Calculated properties

[r2SCAN] ZrC (zirconium carbide) (Fm3̄m, no. 225), tensile loading in the [100] direction, uniaxial stress state (remark: past the first instability in r2SCAN): lowest phonon frequency at 10% tensile strain (small-supercell wavevectors, translational modes excluded, negative if imaginary) = -2.63 THz, lowest phonon frequency at 15% tensile strain (small-supercell wavevectors, translational modes excluded, negative if imaginary) = -5.74 THz
[r2SCAN] BAs (boron arsenide) (F4̄3m, no. 216), triaxial tension, σ1 = σ2 = σ3: frequency of the softest non-translational phonon mode in a small supercell under 12% mean linear strain (negative values denote imaginary modes) = 4.36 THz
[r2SCAN] NbAl₃ (niobium trialuminide) (I4/mmm, no. 139), D0_22, uniaxial-strain loading perpendicular to (100), no lateral relaxation: lowest phonon frequency at 12% tensile strain (small-supercell wavevectors, translational modes excluded, negative if imaginary) = 2.72 THz
[r2SCAN] Ti₂N (dititanium nitride) (P4₂/mnm, no. 136), anti-rutile-type structure, in shear on (010) along [001], other stresses relaxed: min. phonon freq. (17.5% shear strain, small-supercell q-points, excl. Γ acoustic modes, imaginary if < 0) = 2.72 THz
[r2SCAN] GaSb (gallium antimonide) (F4̄3m, no. 216), under uniaxial compression along [100], all other stress components relaxed: lowest phonon frequency at 14% compressive strain (small-supercell wavevectors, translational modes excluded, negative if imaginary) = 1.39 THz
[r2SCAN] InAs (indium arsenide) (F4̄3m, no. 216), uniaxial tension along [111] superimposed on a constant hydrostatic tensile stress of 2 GPa, other stress components relaxed, stress and strain relative to the hydrostatic state: lowest phonon frequency at 12.5% tensile strain (small-supercell wavevectors, translational modes excluded, negative if imaginary) = 1.58 THz